{"formula": "Ge-alloyed polar Pca2₁ ZrO2 with Ge on 6.25% of cation sites", "case": "in-plane lattice fixed to the polar phase's (111) plane at -1% biaxial strain, most stable orientation of this phase, one Zr30Ge2O64 special quasirandom structure", "xc": "DFT-LDA", "remark": "not checked against measurements", "energy relative to the polar orthorhombic Pca2_1 film [meV per formula unit]": -0.1}
{"formula": "polar Pca2₁ ZrO2 containing Sr on 3.12% of cation sites together with compensating O-site vacancies on 1.56% of O sites", "case": "in-plane lattice fixed to the polar phase's (001) plane at +2% biaxial strain, most stable orientation of this phase, one Zr31SrO63 special quasirandom structure", "xc": "r2SCAN meta-GGA", "remark": "not checked against measurements", "energy relative to the polar orthorhombic Pca2_1 film [meV per formula unit]": -14.2}
{"formula": "Gd-doped tetragonal (P42/nmc) Hf0.5Zr0.5O2 with Gd on 6.25% of cation sites and compensating vacancies on 1.56% of O sites", "case": "in-plane lattice fixed to the polar phase's (111) plane at 0% biaxial strain, most stable orientation of this phase, one Hf15Zr15Gd2O63 special quasirandom structure", "xc": "HSE06 on r2SCAN+rVV10 geometries", "remark": "the same calculation in r2SCAN+rVV10 missed its lab check; the tetragonal cell is distorted, and is tetragonal only on average", "energy relative to the polar orthorhombic Pca2_1 film [meV per formula unit]": 17.7}
{"formula": "polar orthorhombic (Pca21) ZrO2 with Gd on 6.25% of the cation sites and compensating vacancies on 1.56% of the O sites", "case": "clamped to the polar phase's (001) plane at -1% biaxial strain, in its own lowest orientation, one quasi-random Zr30Gd2O63 cell", "xc": "r2SCAN+rVV10", "remark": "not checked against measurements", "energy relative to the polar orthorhombic Pca2_1 film [meV per formula unit]": 0.0}